Simulation summary

the aqueous cleavage of the Ge-Si bond of GeH2F-SiH3 (a cluster model of SiGe) by HF2⁻, 3 further explicit waters, etchant at 1 mol/L, a second alternative to the lowest path found, associative path by r²SCAN-D4/SMD//B3LYP-D4 (remark: this method missed its lab check; rough, as a constrained structure stands in for a saddle; ωB97M-V's barriers for Ge and SiGe are far above those from measured etch rates) → ΔG‡(25 °C, largest rise from reactants or any earlier minimum) 143.6 kJ/mol
ferroelectric Pca2_1 Hf$_{0.5}$Zr$_{0.5}$O$_{2}$(001) film sandwiched between Mo(110) electrodes under short-circuit conditions, film of 8 cation layers, cation-ordered alloy, lattice-matched bcc Mo, sharp interfaces and a single domain, cubic fluorite as the P = 0 reference, upward polarization, one extra O atom between bottom-counted cation planes 3 and 4, areal density (1/79) Å⁻², no net charge in the cell, plane numbering starting at the interface P points away from by r²SCAN+rVV10 (remark: not checked against measurements) → layer-resolved defect-induced band shift vs. E$_{F}$ (cation layer 1) 0.00 eV, layer-resolved defect-induced band shift vs. E$_{F}$ (cation layer 2) -0.05 eV, layer-resolved defect-induced band shift vs. E$_{F}$ (cation layer 3) -0.06 eV, layer-resolved defect-induced band shift vs. E$_{F}$ (cation layer 4) -0.08 eV, layer-resolved defect-induced band shift vs. E$_{F}$ (cation layer 5) -0.01 eV, layer-resolved defect-induced band shift vs. E$_{F}$ (cation layer 6) 0.00 eV
O-vacancy defect near the interface between Si$_{2}$N$_{2}$O and Si(001), 1.9 Å deep in the a-Si$_{2}$N$_{2}$O layer measured from interface 1, bonded to 2 Si by HSE06 (remark: one site in one model) → net spin moment of the cell at charge 0 0.00 μ_B, minimum Si–Si distance across the vacancy (q = 0) 2.36 Å
bare Rh(111) surface, band of the symmetric C-H stretch of CH3 bonded to C (the lower in wavenumber of 2 such; one mode per cell) at the reacting site after the step ZnEt2 → ZnEt* + Et*, computational cell 1.0 nm² in area by rev-vdW-DF2 (remark: the product may have lower forms) → average interatomic distance in the bonds that stretch 1.109 Å
gaseous MgCpBr, name: bromo(cyclopentadienyl)magnesium by binary-encounter-Bethe (BEB) theory on G0W0 levels//ωB97X-D3(BJ) (remark: not checked against measurements) → total EI cross section (10 eV) 0.217 Å², total EI cross section (12 eV) 1.58 Å², total EI cross section (15 eV) 4.14 Å², total EI cross section (20 eV) 8.39 Å², total EI cross section (30 eV) 14.1 Å², total EI cross section (50 eV) 18.1 Å²
bare Pt(111), reaction AlMe3 → AlMe2* + Me* (dissociative adsorption), 1.07 nm² cell by r²SCAN+rVV10 (remark: its electronic state is in doubt; other bonds change too; the saddle covers only a later part of the step) → net charge of the reacting Pt atom from Bader analysis of the transition state -0.04 e, net charge of the reacting Al atom from Bader analysis of the transition state 2.27 e, net charge of the reacting C atom from Bader analysis of the transition state -0.13 e
hexafluorobutadiene adsorbed on bare β-Si3N4(0001), coverage 0.67 per nm², intact by rev-vdW-DF2//r²SCAN+rVV10 (remark: not checked against measurements; the surface is metastable, as it has a lower form; at best metastable, as a reacted form is lower in r2SCAN+rVV10) → energy of adsorption, negative when adsorption is favorable -2.68 eV
SiCl$_{2}$OC(CH$_{3}$)(CHC(CH$_{3}$)(O)) on the Co/Si-terminated CoSi$_{2}$(110) surface by rev-vdW-DF2 → smallest bond length between C of the adsorbate and Co of the surface 2.11 Å, smallest bond length between O of the adsorbate and Si of the surface 1.72 Å, smallest bond length between C of the adsorbate and Si of the surface 1.94 Å, smallest bond length between Si of the adsorbate and Co of the surface 2.23 Å, shortest bond between an Si atom of the adsorbate and an Si atom of the surface 2.72 Å, maximum C-C bond length within the adsorbate 1.51 Å
clean GaN(0001) with a 2×2 Ga-adatom reconstruction, reaction Al(CH3)3(g) → Al(CH3)2* + CH3* (dissociative adsorption; Al(CH3)2 goes to the Ga rest atom and CH3 to the Ga adatom) at an adatom and the nearest rest atom (bare Ga and bare Ga), slab model with a 1.05 nm² lateral cell by RPBE//r²SCAN+rVV10 (remark: r2SCAN+rVV10 missed its lab check on barriers; a higher saddle may lie on the way; the saddle covers only a later part of the step; the saddle covers only part of the step) → E$_{a}$,rev 0.26 eV
4H-SiC (space group P6$_{3}$mc, No. 186), Mg-B pair (Mg$_{Si}$–B$_{C}$), on the quasi-cubic site of C and the quasi-cubic site of Si, net spin 1 μB at charge +2 and 2 μB at charge +1 by HISS (remark: it has rearranged away from the named sites; one charge is never the lowest (negative U); the same atoms are lower as another defect; such values missed their lab check) → Franck–Condon shift d$_{FC}$ in charge state +2, from the geometry of charge state +1 0.48 eV, S$_{HR}$ in charge state +2, from the geometry of charge state +1 11, 1D effective phonon energy ħΩ, charge +2, +2/+1 CCD 38 meV, Franck–Condon shift d$_{FC}$ in charge state +1, from the geometry of charge state +2 0.54 eV, S$_{HR}$ in charge state +1, from the geometry of charge state +2 12, 1D effective phonon energy ħΩ, charge +1, +2/+1 CCD 39 meV
reaction SiH3N(CH3)2* → N(CH3)2* + SiH3* on Ni-terminated δ-Ni2Si(100) (axes b < a < c) precovered with 2.9 PF3 per nm², slab area 1.05 × 10⁻¹⁴ cm² per cell by harmonic transition-state theory on r²SCAN+rVV10//rev-vdW-DF2 (remark: the same calculation in rev-vdW-DF2 missed its lab check on clean surfaces' barriers; the layer rearranges into a higher form than its reference, and a lower one may exist; an adsorbed state may be short-lived; it may split as it lands; may be too fast, as any rise to the separated fragments isn't counted) → 200 °C forward rate constant, log10(k/s⁻¹) 4.6, 300 °C forward rate constant, log10(k/s⁻¹) 6.1, 400 °C forward rate constant, log10(k/s⁻¹) 7.1
amorphous In-Ga-Zn oxide (In:Ga:Zn = 1:2:1), Ga atom (bonded to 4 O at 1.84 to 1.87 Å) (the lower in coupling of 2 such), defect-free, quenched sample 7 by HSE06 on r²SCAN geometries (remark: such values missed their lab check; a learned potential made the glass; the sign means little, as η is near 1) → ⁷¹Ga quadrupole coupling constant (C_Q) 10.2 MHz
a bilayer of H-MoSTe (Te-Mo-S from the bottom) on H-MoSTe (S-Mo-Te from the bottom) sliding from AbA BcB to AbA CaC stacking, sites lettered from the bottom, anions in capitals by optB86b-vdW (remark: not checked against measurements) → lattice constant (fixed at the monolayer value) 3.339 Å, change in the electrostatic potential step (top vacuum minus bottom vacuum) 40.8 mV, 2D switchable OOP polarization (half the absolute change in dipole moment per area) 0.181 pC/m, 2D elastic stiffness c$_{11}$ (single layer) 112.0 N/m, 2D elastic stiffness c$_{12}$ (single layer) 23.7 N/m
the gas-phase ligand exchange IrHF5 + SiH4 → IrH2F4 + SiH3F by r²SCAN-D4//ωB97X-D3(BJ) (remark: not checked against measurements; a species has a lower, rearranged form; strong spin-orbit coupling is left out) → enthalpy of reaction at 298 K -199.2 kJ/mol
amorphous InGaZnO4, reaction Ga-O + H2O → Ga-OH + H-O of one molecule with one Ga-O bond, at one 1.87 Å bond picked as typical, with the attacked Ga bonded to 5 O, and the leaving O to 1 Ga, 2 Zn and 1 In at angles of 103°, 106° and 131° to the bond by PBE0-D3(BJ) on r²SCAN+rVV10 geometries (remark: not checked against measurements; a learned potential made the glass; other bonds change too; the search is unsure in glasses with a metal) → ΔE(free molecule + empty glass → pre-reaction complex) -0.20 eV
bare β-Ga2O3(010), surface Ga atom (bonded to 5 O; 1.7 Å below the adsorbate-free surface's top heavy atom) beside reacted HCl (split into Cl (on Ga) and H (on O)), coverage 0.73 per nm² by PBEsol ΔSCF on r²SCAN+rVV10 geometries (remark: its lab check passed, but had no case like this; the surface is metastable, as it has a lower form; its calibration, in a metal, may not carry over; other products may be lower) → BE(Ga 2p3/2) relative to E$_{vac}$ of the surface prior to adsorption (single-line experimental calibration) 1122.99 eV